Relaxed structures from a DFT study of a Ge vacancy near the interface of SiO2 on Si0.75Ge0.25(110) strained to Si

They can include metastable forms and reference structures, such as a clean host or a free molecule. Learned potentials proposed many of the starting structures, and made any amorphous part.

A periodic cell (Ge23H6O73Si128), relaxed in r2SCAN:
230
Lattice="10.8886 0 0 0 11.5491 0 -0.1192 0.8476 31.2664" pbc="T T T"
Si 1.481 0.332 0.65
Si 7.92 2.164 0.645
Si 1.495 4.097 0.562
Si 7.948 6.094 0.644
Si 2.845 6.041 0.721
Si 1.456 7.908 0.668
Si 2.714 9.891 0.736
Si 6.596 0.226 0.83
Si 2.888 2.208 0.79
Si 8.048 9.948 0.815
Si 6.673 4.142 0.85
Si 6.687 8.045 0.862
Si 10.872 0.303 2.533
Si 9.473 2.203 2.484
Si 0.002 4.122 2.477
Si 9.476 6.027 2.485
Ge -0.004 7.956 2.586
Si 9.51 9.928 2.643
Si 3.975 9.91 2.727
Si 5.342 0.249 2.789
Si 4.042 2.185 2.803
Ge 5.4 4.127 2.835
Si 4.012 6.046 2.764
Ge 5.378 7.996 2.823
Si 8.147 2.194 4.503
Si 1.272 4.157 4.52
Si 8.187 6.042 4.524
Si 1.222 0.269 4.572
Si 6.771 0.287 4.639
Si 1.284 7.942 4.636
Ge 8.169 9.898 4.638
Ge 2.605 2.195 4.665
Si 6.839 4.129 4.695
Si 2.655 6.043 4.67
Si 6.803 7.941 4.707
Ge 2.631 9.901 4.671
Si 10.835 0.238 6.546
Ge 9.454 2.167 6.521
Ge -0.026 4.146 6.533
Si 9.487 6.081 6.497
Si 5.45 0.251 6.592
Ge 4.058 2.198 6.625
Si 5.452 4.138 6.598
Si 4.058 6.036 6.605
Si 5.418 7.962 6.619
Si 10.857 7.97 6.586
Si 4.067 9.893 6.603
Si 9.499 9.877 6.621
Ge 1.321 0.253 8.516
Si 6.79 0.253 8.527
Si 8.12 2.187 8.518
Si 1.322 4.101 8.533
Si 6.759 4.097 8.535
Ge 8.118 6.05 8.46
Si 1.325 7.981 8.527
Si 2.723 9.862 8.545
Si 8.139 9.876 8.55
Si 2.683 2.208 8.572
Ge 2.709 6.04 8.62
Si 6.733 7.985 8.577
Ge 9.532 6.05 10.443
Si 4.006 2.19 10.501
Si 9.483 2.187 10.452
Si -0.005 4.086 10.474
Ge 5.402 4.119 10.505
Si 0.028 7.99 10.495
Si 5.415 7.959 10.543
Si 4.031 9.842 10.509
Si 9.498 9.863 10.482
Ge 5.394 11.799 10.475
Si 10.831 11.799 10.492
Si 4.051 6.067 10.643
Si 2.683 2.175 12.434
Si 8.101 2.188 12.366
Si 1.342 4.104 12.422
Ge 8.118 6.039 12.426
Si 1.365 11.782 12.383
Si 6.763 11.817 12.432
Si 6.744 4.099 12.465
Si 6.684 7.944 12.524
Si 1.334 7.975 12.479
Si 2.714 9.868 12.46
Ge 8.122 9.857 12.451
Ge 2.74 6.034 12.728
Si 4.075 2.158 14.334
Ge 9.534 2.18 14.26
Si 0.004 4.138 14.333
Si 9.534 6.062 14.331
Si 5.407 4.091 14.412
Si -0.017 7.972 14.397
Si 4.032 9.879 14.434
Si 9.496 9.862 14.409
Ge 0.038 11.762 14.357
Si 5.413 11.789 14.351
Si 5.362 7.93 14.523
Si 4.054 5.98 14.964
Si 6.845 4.025 16.239
Si 1.454 4.128 16.162
Ge 8.099 6.042 16.226
Ge 8.247 2.119 16.27
Si 2.795 2.204 16.278
Si 8.115 9.905 16.298
Si 6.758 11.8 16.272
Ge 1.34 7.901 16.37
Si 6.737 8.027 16.433
Si 2.692 9.897 16.394
Si 1.328 11.869 16.363
Si 4.11 5.948 17.645
Si 5.506 4.094 18.125
Si 0.18 4.221 18.064
Si 9.524 5.979 18.087
Si 4.145 2.19 18.213
Si 9.65 2.346 18.184
Si 10.709 7.996 18.229
Si 9.442 9.989 18.205
Si 5.457 11.782 18.224
Si 5.241 7.921 18.311
Si -0.022 11.85 18.305
Si 3.986 9.973 18.379
O 2.937 5.752 18.811
H 3.241 2.234 19.401
O 8.591 2.818 19.361
O 8.629 5.561 19.417
O 6.361 4.222 19.539
O 0.95 4.297 19.538
O 6.455 11.716 19.536
O 8.539 10.057 19.584
O 0.902 11.657 19.653
O 5.928 7.569 19.793
O 3.137 10.272 19.774
Si 7.931 4.19 19.934
Si 2.075 5.316 20.12
Si 0.44 7.9 20.472
Si 7.422 10.817 20.465
Si 1.792 10.683 20.597
O 1.443 6.649 20.78
O 1.049 9.309 20.997
H 10.081 7.685 21.226
O 6.617 9.655 21.249
O 2.863 4.572 21.32
Si 6.039 8.143 21.302
O 8.171 4.134 21.508
O 8.092 11.835 21.524
O 4.578 8.243 22.003
O 2.004 11.476 21.977
O 6.93 7.182 22.283
O 3.103 2.166 22.46
O 5.082 3.958 22.511
Si 3.472 3.742 22.556
Si 8.713 4.577 22.946
Si 7.747 0.795 23.019
O 6.655 1.973 23.042
O 9.152 6.143 23.01
Si 2.146 1.045 23.134
O 9.983 3.7 23.388
Si 8.055 7.249 23.471
O 0.772 1.735 23.649
Si 6.124 3.378 23.613
Si 4.416 8.377 23.609
O 8.395 8.838 23.633
O 9.103 1.236 23.753
O 7.05 11.141 23.805
O 7.413 4.319 23.897
O 3.199 9.345 23.993
O 2.976 4.142 24.068
Si 10.245 2.295 24.16
O 4.064 6.906 24.198
O 5.805 8.926 24.253
Si 7.23 9.683 24.421
O 2.794 11.872 24.443
H 0.387 9.398 24.842
O 0.827 10.25 24.855
O 5.288 3.257 25.005
O 7.779 6.845 25.04
Si 2.435 10.378 24.981
Si 3.827 3.827 25.431
Si 3.54 6.716 25.72
O 10.118 2.575 25.761
O 1.936 6.969 25.816
O 7.61 9.882 25.981
O 10.237 7.218 26.129
O 3.927 5.234 26.233
O 9.069 4.92 26.341
Si 8.771 6.509 26.284
O 3.118 2.735 26.381
O 2.91 10.105 26.514
H 6.659 12.208 26.471
O 4.293 7.838 26.593
Si 9.464 3.47 26.944
Si 0.76 7.085 26.918
Si 6.787 10.853 27.007
O 5.35 10.2 27.241
Si 4.055 9.273 27.304
O 8.136 2.826 27.628
O 8.087 7.074 27.632
O 1.366 1.351 27.797
O 1.02 8.373 27.849
Si 2.632 2.347 27.867
O 0.818 5.835 27.916
O 10.485 3.613 28.196
O 7.505 10.895 28.453
O 2.184 3.702 28.646
O 9.876 12.061 28.585
O 3.775 1.581 28.731
O 9.707 9.456 28.73
Si 0.79 4.506 28.812
O 7.421 4.982 28.95
O 3.818 8.88 28.864
Si 7.476 3.383 29.004
Si 7.41 6.581 29.007
Si 0.554 12.164 28.978
O 5.945 2.899 29.099
O 5.89 7.144 29.104
Si 0.388 9.22 29.057
O 1.135 10.656 29.14
Si 8.951 10.835 29.118
Si 4.785 2.108 29.881
Si 4.739 7.995 29.872
O 8.323 2.925 30.323
O 8.296 7.033 30.303
O 0.682 1.367 30.409
O 0.564 4.867 30.374
O 0.524 8.523 30.508
O 3.769 6.99 30.697
O 8.862 10.912 30.726
O 5.484 0.937 30.757
O 3.946 3.057 30.888
O 5.493 9.014 30.876
H 3.546 10.762 30.868
H 5.565 5.029 31.011

A periodic cell (Ge23H6O73Si128, charge -2), relaxed in r2SCAN:
230
Lattice="10.8886 0 0 0 11.5491 0 -0.1192 0.8476 31.2664" pbc="T T T"
Si 1.468 4.097 0.57
Si 1.449 0.325 0.662
Si 7.886 2.162 0.676
Si 2.819 6.038 0.736
Si 7.913 6.08 0.662
Si 1.42 7.898 0.67
Si 2.679 9.882 0.748
Si 2.857 2.204 0.807
Si 8.027 9.935 0.833
Si 6.579 0.214 0.872
Si 6.628 4.135 0.88
Si 6.656 8.038 0.879
Si 10.834 0.302 2.542
Si 9.44 2.206 2.5
Si 10.86 4.122 2.475
Si 9.438 6.023 2.495
Ge 10.852 7.948 2.583
Si 3.929 9.907 2.742
Si 9.48 9.92 2.657
Si 5.295 0.247 2.804
Si 3.991 2.182 2.825
Si 3.963 6.049 2.79
Ge 5.338 7.993 2.839
Ge 5.348 4.128 2.863
Si 8.098 2.2 4.514
Si 1.226 4.164 4.519
Si 8.142 6.043 4.533
Si 1.161 0.269 4.595
Si 6.731 0.288 4.64
Si 1.236 7.936 4.634
Ge 8.12 9.894 4.643
Ge 2.552 2.196 4.687
Si 6.789 4.137 4.726
Si 2.615 6.045 4.709
Si 6.754 7.935 4.734
Ge 2.582 9.9 4.686
Ge 9.384 2.191 6.541
Ge 10.81 4.152 6.52
Si 9.423 6.086 6.512
Si 10.758 0.24 6.571
Si 5.412 0.254 6.587
Ge 4.034 2.209 6.626
Si 5.399 4.168 6.636
Si 10.799 7.977 6.569
Si 4.039 9.889 6.603
Si 9.423 9.862 6.637
Si 3.971 6.04 6.689
Si 5.363 7.941 6.652
Ge 1.328 0.264 8.483
Si 6.774 0.261 8.502
Si 8.025 2.24 8.533
Si 1.311 4.139 8.472
Ge 8.041 6.056 8.482
Si 1.308 7.959 8.462
Si 2.7 9.853 8.536
Si 2.664 2.232 8.564
Si 6.61 4.154 8.641
Si 8.039 9.832 8.564
Si 6.572 7.932 8.684
Ge 2.71 6.047 8.801
Si 9.485 2.196 10.388
Si 0.004 4.077 10.406
Ge 9.551 6.056 10.397
Si 0.029 8.021 10.421
Si 9.505 9.885 10.413
Ge 5.408 11.812 10.443
Si 10.831 11.814 10.435
Si 4.034 2.204 10.471
Si 4.055 9.861 10.484
Ge 5.156 4.305 10.632
Si 5.167 7.818 10.678
Si 3.34 6.102 11.454
Si 1.591 4.28 12.15
Si 1.577 7.86 12.203
Si 8.152 2.201 12.309
Si 1.353 11.813 12.343
Si 2.677 2.197 12.364
Si 6.779 4.083 12.387
Ge 8.132 6.052 12.371
Si 6.739 8.002 12.431
Si 2.708 9.907 12.395
Ge 8.176 9.889 12.379
Si 6.808 11.837 12.387
Ge 4.11 6.077 13.995
Si 0.191 4.216 14.123
Ge 9.639 2.276 14.169
Si 9.62 6.065 14.231
Si 0.148 7.922 14.177
Si 4.1 2.189 14.257
Si 5.458 4.107 14.308
Si 9.6 9.811 14.295
Ge 0.046 11.782 14.323
Si 5.449 11.829 14.296
Si 5.459 8.003 14.395
Si 4.08 9.911 14.351
Si 1.533 4.125 16.066
Si 2.85 6.035 16.063
Ge 8.162 6.06 16.138
Si 2.83 2.176 16.217
Ge 8.292 2.221 16.191
Si 6.812 4.101 16.212
Si 8.177 9.882 16.193
Si 6.86 11.823 16.181
Ge 1.395 7.949 16.254
Si 2.763 9.924 16.338
Si 1.407 11.853 16.301
Si 6.758 8.018 16.363
Si 0.251 4.198 17.979
Si 9.586 5.945 18.001
Si 4.203 2.186 18.147
Si 9.726 2.337 18.116
Si 4.104 5.988 18.062
Si 9.482 9.97 18.119
Si 5.542 11.793 18.143
Si 5.529 4.122 18.172
Si 10.752 7.974 18.155
Si 0.023 11.823 18.222
Si 5.346 7.942 18.323
Si 4.06 9.984 18.339
O 8.691 5.523 19.338
H 3.315 2.162 19.353
O 8.708 2.774 19.353
O 1.085 4.31 19.428
O 3.139 5.96 19.412
O 8.596 10.087 19.527
O 6.5 11.724 19.498
O 6.453 4.135 19.557
O 0.9 11.601 19.613
O 3.193 10.305 19.741
O 6.113 7.642 19.788
Si 8.033 4.148 19.89
Si 1.974 5.328 20.319
Si 0.354 7.915 20.43
Si 7.485 10.841 20.415
Si 1.821 10.653 20.543
O 1.1 6.548 20.928
O 1.131 9.248 20.962
H 9.924 7.926 21.1
Si 6.142 8.185 21.297
O 6.705 9.701 21.271
O 8.307 4.14 21.467
O 8.133 11.866 21.497
O 2.578 4.521 21.582
O 4.667 8.235 21.991
O 1.962 11.437 21.958
O 7.008 7.214 22.295
O 3.098 2.102 22.546
O 4.988 3.959 22.538
Si 3.386 3.691 22.673
Si 8.748 4.595 22.926
Si 7.731 0.811 22.979
O 6.637 1.992 22.986
O 9.205 6.155 23.034
Si 2.103 0.979 23.14
O 9.987 3.708 23.446
Si 8.113 7.266 23.492
Si 6.107 3.395 23.575
Si 4.476 8.342 23.593
O 0.727 1.676 23.655
O 8.447 8.859 23.674
O 9.059 1.254 23.767
O 7.391 4.354 23.806
O 7.043 11.149 23.768
O 3.249 9.308 23.961
H 0.435 9.625 24.126
Si 10.222 2.285 24.182
O 2.953 4.061 24.205
O 4.114 6.875 24.199
O 5.845 8.913 24.261
Si 7.252 9.706 24.416
O 2.713 11.784 24.451
O 0.842 9.924 24.942
O 5.341 3.254 25.011
O 7.799 6.842 25.047
Si 2.426 10.269 24.97
Si 3.889 3.791 25.511
Si 3.584 6.691 25.725
O 10.103 2.537 25.788
O 1.981 6.936 25.824
O 7.609 9.936 25.976
O 10.248 7.14 26.13
O 9.02 4.873 26.343
O 3.995 5.223 26.27
Si 8.772 6.472 26.297
O 3.232 2.686 26.475
O 2.897 10.055 26.507
H 6.611 12.234 26.485
O 4.333 7.828 26.582
Si 0.78 7.063 26.902
Si 9.442 3.44 26.966
Si 6.765 10.877 27.01
O 5.335 10.204 27.236
Si 4.059 9.251 27.304
O 8.088 7.043 27.644
O 8.12 2.792 27.657
O 1.356 1.334 27.795
Si 2.637 2.306 27.922
O 0.859 5.803 27.895
O 1 8.344 27.85
O 10.474 3.61 28.203
O 7.486 10.91 28.452
O 9.861 12.05 28.584
O 2.175 3.669 28.67
O 9.681 9.45 28.724
O 3.735 1.514 28.814
Si 0.789 4.495 28.816
O 7.368 4.957 28.932
O 3.809 8.858 28.857
Si 7.436 3.358 29.021
Si 7.387 6.556 29.015
Si 0.362 9.2 29.048
Si 0.54 12.145 28.979
O 5.907 2.86 29.097
O 5.871 7.134 29.1
O 1.116 10.635 29.118
Si 8.93 10.829 29.125
Si 4.768 2.078 29.927
Si 4.723 7.981 29.884
O 8.28 2.922 30.343
O 8.267 6.995 30.313
O 0.667 1.349 30.405
O 0.55 4.873 30.367
O 0.496 8.512 30.499
O 3.748 6.984 30.705
O 8.83 10.903 30.727
O 5.481 0.913 30.786
O 3.936 3.046 30.917
O 5.479 9.009 30.872
H 3.504 10.757 30.871
H 5.542 5.018 31.021

A periodic cell (Ge23H6O73Si128, charge +2), relaxed in r2SCAN:
230
Lattice="10.8886 0 0 0 11.5491 0 -0.1192 0.8476 31.2664" pbc="T T T"
Si 1.491 4.09 0.549
Si 1.478 0.326 0.631
Si 7.919 2.154 0.63
Si 7.948 6.086 0.634
Si 2.846 6.03 0.706
Si 1.454 7.9 0.652
Si 2.714 9.881 0.719
Si 6.592 0.219 0.822
Si 2.89 2.199 0.778
Si 6.671 4.136 0.838
Si 8.05 9.941 0.803
Si 6.683 8.042 0.853
Si 10.874 0.291 2.522
Si 9.47 2.196 2.471
Si 0.002 4.11 2.465
Si 9.473 6.022 2.479
Ge -0.003 7.944 2.574
Si 9.508 9.921 2.634
Si 3.967 9.904 2.713
Si 5.34 0.235 2.783
Si 4.037 2.179 2.796
Ge 5.403 4.114 2.823
Si 4.009 6.041 2.752
Ge 5.381 7.984 2.819
Si 8.145 2.18 4.484
Si 1.267 4.152 4.505
Si 8.187 6.029 4.514
Si 1.216 0.262 4.561
Si 6.766 0.28 4.63
Si 1.277 7.936 4.623
Ge 8.17 9.884 4.628
Ge 2.604 2.18 4.658
Si 6.835 4.123 4.688
Si 2.655 6.032 4.655
Si 6.799 7.936 4.706
Ge 2.632 9.885 4.662
Si 10.834 0.222 6.537
Ge 9.446 2.161 6.505
Ge 10.862 4.128 6.518
Si 9.48 6.076 6.491
Si 5.447 0.236 6.58
Ge 4.053 2.191 6.617
Si 5.449 4.125 6.587
Si 4.052 6.029 6.591
Si 5.414 7.949 6.617
Si 10.856 7.955 6.575
Si 4.059 9.888 6.597
Si 9.49 9.87 6.616
Ge 1.307 0.249 8.513
Si 6.781 0.249 8.517
Si 8.115 2.173 8.5
Si 1.317 4.092 8.519
Si 6.753 4.091 8.524
Ge 8.114 6.037 8.451
Si 1.319 7.977 8.518
Si 2.72 9.852 8.54
Si 8.133 9.862 8.545
Si 2.687 2.188 8.567
Ge 2.705 6.024 8.6
Si 6.724 7.982 8.577
Si 9.464 2.184 10.441
Ge 9.52 6.045 10.441
Si 4.002 2.185 10.503
Si -0.016 4.071 10.451
Ge 5.404 4.103 10.499
Si 5.41 7.95 10.545
Si 0.019 7.977 10.478
Si 4.022 9.842 10.507
Si 9.48 9.857 10.488
Ge 5.401 11.784 10.473
Si 10.818 11.789 10.49
Si 4.047 6.063 10.62
Si 2.677 2.159 12.435
Si 8.094 2.192 12.359
Si 1.331 4.093 12.394
Ge 8.111 6.033 12.425
Si 1.346 11.78 12.378
Si 6.767 11.819 12.436
Si 6.723 4.107 12.476
Si 6.657 7.93 12.542
Si 1.325 7.982 12.458
Ge 8.113 9.833 12.462
Si 2.706 9.87 12.459
Ge 2.716 6.022 12.678
Si 4.072 2.146 14.33
Ge 9.525 2.193 14.262
Si 0.005 4.146 14.309
Si 9.519 6.061 14.343
Si 5.423 11.781 14.349
Si 5.372 4.091 14.417
Si -0.018 7.959 14.373
Si 4.024 9.888 14.428
Si 9.488 9.867 14.429
Ge 0.026 11.765 14.357
Si 5.319 7.919 14.541
Si 3.956 5.967 14.942
Si 1.468 4.057 16.141
Si 6.813 4.041 16.239
Ge 8.082 6.048 16.234
Ge 8.224 2.138 16.262
Si 2.823 2.158 16.292
Si 8.1 9.898 16.309
Si 6.755 11.805 16.273
Ge 1.304 8.023 16.365
Si 6.709 8.024 16.44
Si 2.716 9.947 16.403
Si 1.308 11.873 16.363
Si 4.078 5.956 17.739
Si 5.498 4.089 18.147
Si 0.206 4.261 18.058
Si 9.528 6.003 18.079
Si 4.145 2.181 18.25
Si 9.657 2.367 18.156
Si 10.717 8.011 18.245
Si 9.435 10.003 18.215
Si 5.476 11.785 18.241
Si 5.234 7.942 18.335
Si -0.025 11.863 18.315
Si 3.986 9.992 18.409
O 2.912 5.793 18.89
O 8.634 2.869 19.341
H 3.224 2.214 19.423
O 8.651 5.594 19.413
O 6.387 4.243 19.528
O 0.943 4.297 19.54
O 6.501 11.721 19.52
O 8.558 10.048 19.603
O 0.895 11.663 19.654
O 5.922 7.569 19.798
O 3.123 10.286 19.783
Si 7.955 4.222 19.941
Si 2.035 5.321 20.187
Si 0.405 7.917 20.512
Si 7.438 10.816 20.483
Si 1.782 10.697 20.618
O 1.361 6.637 20.83
O 1.04 9.318 21.005
H 10.014 7.738 21.215
O 6.602 9.66 21.233
Si 6.033 8.145 21.317
O 2.831 4.573 21.362
O 8.195 4.154 21.505
O 8.104 11.836 21.532
O 4.568 8.24 22.003
O 1.996 11.492 21.984
O 6.935 7.187 22.28
O 3.11 2.166 22.472
O 5.076 3.968 22.515
Si 3.47 3.74 22.589
Si 7.75 0.806 23.029
O 6.666 1.991 23.024
Si 8.722 4.593 22.957
O 9.158 6.16 23.008
Si 2.147 1.052 23.153
O 9.986 3.709 23.396
Si 8.057 7.261 23.478
Si 6.128 3.388 23.613
Si 4.405 8.378 23.615
O 8.385 8.852 23.632
O 0.776 1.748 23.654
O 9.107 1.243 23.758
O 7.042 11.153 23.805
O 7.412 4.337 23.888
O 3.184 9.342 23.991
O 2.977 4.138 24.096
Si 10.248 2.303 24.167
O 4.067 6.904 24.202
O 5.797 8.936 24.243
Si 7.22 9.695 24.424
O 2.792 11.868 24.452
O 0.815 10.261 24.848
H 0.355 9.421 24.906
O 5.299 3.255 25.006
O 7.783 6.852 25.042
Si 2.422 10.374 24.985
Si 3.843 3.826 25.452
Si 3.553 6.713 25.729
O 10.123 2.576 25.767
O 1.948 6.958 25.825
O 7.593 9.89 25.985
O 10.244 7.213 26.126
O 3.95 5.235 26.248
O 9.068 4.919 26.338
Si 8.777 6.508 26.282
O 3.136 2.732 26.399
O 2.892 10.093 26.517
H 6.657 12.222 26.486
O 4.304 7.844 26.593
Si 9.462 3.47 26.942
Si 0.766 7.076 26.918
Si 6.774 10.862 27.012
O 5.331 10.22 27.247
Si 4.049 9.275 27.302
O 8.13 2.826 27.622
O 8.095 7.07 27.633
O 1.364 1.342 27.794
O 1.019 8.366 27.85
Si 2.63 2.339 27.874
O 0.819 5.829 27.921
O 10.476 3.609 28.202
O 7.492 10.888 28.462
O 9.869 12.054 28.577
O 3.763 1.567 28.747
O 2.178 3.688 28.661
O 9.699 9.447 28.733
Si 0.785 4.498 28.809
O 3.813 8.877 28.865
Si 7.474 3.378 28.996
O 7.419 4.979 28.968
Si 7.412 6.578 29.001
Si 0.546 12.155 28.968
O 5.946 2.89 29.103
O 5.894 7.143 29.106
Si 0.381 9.212 29.051
Si 8.944 10.829 29.11
O 1.126 10.649 29.151
Si 4.786 2.099 29.878
Si 4.736 7.989 29.861
O 8.322 2.916 30.318
O 8.296 7.035 30.304
O 0.671 1.359 30.405
O 0.554 4.858 30.376
O 0.517 8.509 30.505
O 3.77 6.979 30.691
O 8.864 10.913 30.723
O 5.479 0.925 30.76
O 3.96 3.053 30.897
O 5.48 9.002 30.884
H 3.556 10.759 30.86
H 5.554 5.019 31.009

A periodic cell (Ge23H6O73Si128, charge -4), relaxed in r2SCAN:
230
Lattice="10.8886 0 0 0 11.5491 0 -0.1192 0.8476 31.2664" pbc="T T T"
Si 1.484 4.127 0.579
Si 1.472 0.353 0.673
Si 7.913 2.181 0.673
Si 2.834 6.067 0.729
Si 7.945 6.107 0.658
Si 1.438 7.933 0.68
Si 2.877 2.232 0.801
Si 2.704 9.911 0.758
Si 8.042 9.962 0.831
Si 6.593 0.241 0.852
Si 6.666 4.161 0.867
Si 6.68 8.06 0.885
Si 10.86 0.324 2.534
Si 9.456 2.216 2.49
Si 10.873 4.137 2.464
Si 9.46 6.039 2.499
Ge 10.867 7.973 2.594
Si 9.503 9.951 2.639
Si 3.962 9.931 2.744
Si 5.329 0.267 2.797
Si 4.025 2.198 2.808
Ge 5.383 4.145 2.844
Si 3.997 6.065 2.765
Ge 5.366 8.017 2.844
Si 8.137 2.198 4.507
Si 1.24 4.178 4.514
Si 8.176 6.058 4.546
Si 1.188 0.288 4.582
Si 6.753 0.298 4.648
Ge 8.153 9.904 4.645
Ge 2.578 2.212 4.667
Si 6.83 4.139 4.709
Si 2.635 6.054 4.667
Si 1.258 7.94 4.66
Si 6.789 7.947 4.741
Ge 2.595 9.91 4.684
Ge 9.428 2.166 6.542
Ge 10.839 4.149 6.539
Si 9.453 6.086 6.516
Si 5.418 0.238 6.599
Si 10.811 0.231 6.568
Ge 4.034 2.201 6.635
Si 5.433 4.139 6.609
Si 4.031 6.035 6.585
Si 5.386 7.956 6.636
Si 10.83 7.969 6.599
Si 4.027 9.884 6.622
Si 9.466 9.873 6.638
Ge 1.291 0.249 8.548
Si 6.748 0.242 8.538
Si 8.078 2.172 8.536
Si 1.285 4.086 8.544
Ge 8.085 6.035 8.485
Si 1.29 7.969 8.539
Si 2.657 2.2 8.588
Si 6.723 4.085 8.561
Ge 2.68 6.022 8.595
Si 6.694 7.973 8.605
Si 2.691 9.849 8.567
Si 8.099 9.866 8.556
Si 3.978 2.175 10.518
Si 9.419 2.175 10.471
Ge 5.36 4.116 10.532
Si 10.839 4.053 10.477
Ge 9.491 6.029 10.479
Si -0.014 7.977 10.51
Si 4.004 9.818 10.534
Si 9.454 9.846 10.486
Ge 5.369 11.782 10.498
Si 10.784 11.788 10.511
Si 3.971 6.045 10.619
Si 5.372 7.918 10.573
Si 8.048 2.204 12.405
Si 1.32 4.111 12.385
Si 1.337 11.762 12.392
Si 6.758 11.791 12.449
Si 2.65 2.163 12.451
Si 6.653 4.111 12.545
Ge 8.074 6.025 12.47
Si 1.304 7.929 12.468
Si 2.674 9.834 12.482
Ge 8.069 9.803 12.463
Si 6.589 7.896 12.603
Ge 2.749 6.011 12.716
Si 4.073 2.113 14.347
Ge 9.537 2.201 14.27
Si 0.039 4.132 14.342
Si 9.55 6.05 14.34
Si 0.008 7.963 14.432
Si 9.485 9.819 14.399
Ge 0.001 11.746 14.368
Si 5.396 11.742 14.355
Si 5.255 4.14 14.485
Si 4.022 9.827 14.451
Si 5.182 7.777 14.576
Si 3.64 5.841 15.316
Si 1.736 4.284 15.999
Si 6.795 4.032 16.244
Ge 8.079 6.04 16.219
Ge 8.225 2.139 16.275
Si 2.755 2.178 16.265
Ge 1.524 7.748 16.329
Si 8.09 9.879 16.28
Si 1.373 11.836 16.341
Si 6.76 11.789 16.274
Si 6.69 8.01 16.39
Si 2.653 9.875 16.389
Si 4.16 5.944 17.811
Si 0.322 4.271 17.879
Si 9.596 5.984 18.013
Si 9.791 2.362 18.074
Si 10.77 8.01 18.148
Si 4.15 2.199 18.19
Si 5.554 4.098 18.201
Si 9.455 9.963 18.16
Si -0.004 11.819 18.238
Si 5.439 11.777 18.216
Si 5.3 7.912 18.323
Si 3.988 9.945 18.36
O 3.015 5.866 19.037
H 3.263 2.212 19.398
O 8.853 2.815 19.372
O 0.989 4.301 19.434
O 8.758 5.536 19.39
O 6.523 4.084 19.566
O 8.566 10.09 19.574
O 0.875 11.607 19.639
O 6.432 11.713 19.558
O 6.076 7.635 19.801
O 3.139 10.241 19.791
Si 8.101 4.147 19.894
Si 2.006 5.331 20.159
Si 0.364 7.902 20.413
Si 7.452 10.843 20.441
Si 1.773 10.641 20.566
O 1.253 6.591 20.849
O 1.04 9.27 21.025
H 9.971 7.789 21.146
Si 6.128 8.183 21.297
O 6.697 9.697 21.32
O 2.72 4.559 21.411
O 8.318 4.117 21.489
O 8.116 11.877 21.512
O 4.654 8.243 21.997
O 1.95 11.447 21.977
O 6.989 7.207 22.304
O 3.088 2.144 22.492
O 5.032 3.966 22.503
Si 3.421 3.731 22.574
Si 8.762 4.596 22.932
Si 7.743 0.824 22.993
O 6.636 1.99 23.026
O 9.207 6.159 23.037
Si 2.119 1.015 23.12
O 10.013 3.735 23.464
Si 8.11 7.268 23.48
Si 6.119 3.41 23.573
Si 4.48 8.37 23.591
O 0.751 1.703 23.673
O 8.453 8.858 23.66
O 9.078 1.279 23.764
O 7.412 4.351 23.827
O 7.073 11.163 23.8
O 3.266 9.349 23.968
O 2.965 4.122 24.105
H 0.484 9.705 24.082
Si 10.242 2.307 24.187
O 4.108 6.908 24.198
O 5.852 8.93 24.264
Si 7.269 9.705 24.413
O 2.764 11.839 24.433
O 0.865 10.004 24.912
O 5.318 3.294 24.992
O 7.794 6.854 25.04
Si 2.453 10.332 24.96
Si 3.851 3.83 25.443
Si 3.559 6.725 25.712
O 10.116 2.559 25.794
O 1.958 6.977 25.797
O 7.637 9.917 25.974
O 10.239 7.193 26.124
O 3.945 5.244 26.237
O 9.047 4.908 26.34
Si 8.772 6.504 26.29
O 3.172 2.723 26.396
O 2.912 10.108 26.501
H 6.659 12.232 26.455
O 4.304 7.852 26.585
Si 0.772 7.104 26.892
Si 9.458 3.472 26.966
Si 6.797 10.877 26.992
O 5.355 10.22 27.199
Si 4.066 9.287 27.296
O 8.132 2.827 27.646
O 8.082 7.078 27.629
O 1.364 1.368 27.784
O 1.021 8.379 27.838
Si 2.642 2.348 27.875
O 0.847 5.839 27.875
O 10.488 3.641 28.203
O 7.508 10.92 28.435
O 2.193 3.717 28.618
O 9.879 12.076 28.583
O 3.767 1.573 28.745
O 9.71 9.478 28.711
Si 0.806 4.532 28.806
O 7.396 4.993 28.919
O 3.834 8.913 28.853
Si 7.453 3.394 29.017
Si 7.392 6.592 29.009
Si 0.39 9.233 29.046
Si 0.56 12.179 28.979
O 5.92 2.91 29.076
O 5.871 7.159 29.08
O 1.141 10.669 29.099
Si 8.95 10.852 29.12
Si 4.776 2.122 29.897
Si 4.735 8.013 29.879
O 8.297 2.944 30.327
O 8.273 7.049 30.294
O 0.701 1.379 30.4
O 0.589 4.907 30.354
O 0.53 8.544 30.491
O 3.742 7.017 30.674
O 8.836 10.919 30.714
O 5.487 0.957 30.757
O 3.926 3.083 30.872
O 5.504 9.023 30.868
H 3.52 10.778 30.873
H 5.577 5.044 31.008
